Calculated properties

Q: What does DFT-r2SCAN give for a (010)-oriented CaZnAs surface (C2/m) (8.4 Å thick film)?
A: The ionization potential (IP) is 3.4 eV.

Q: What does DFT-r2SCAN give for a Hg substitutional on Zn (next to 6 Cu and 6 Zn) in Cu4Zn5 (I4/mmm) (1 out of 15)?
A: The unit cell dimension a is 8.115 angstrom, the c-axis lattice parameter is 3.551 angstrom, the mean distance between the dopant and its 12 nearest neighbours is 2.709 angstrom and the ΔV_atom/V_atom is 2.522 %.

Task: estimate the r²SCANh result for In5Ga3As8 (P3m1).
Answer: theoretical maximum gap around the Fermi energy 0.620 eV and theoretical energy gap between occupied and unoccupied states 0.620 eV

Q: What does DFT-HSE06 give for a neutral native Na interstitial in RbNa4I5 (C2/m) (pure-element reservoirs, 30-atom supercell) (remark: doubtful: it includes the strain energy of another functional's geometry)?
A: The formation enthalpy is 2.0 eV.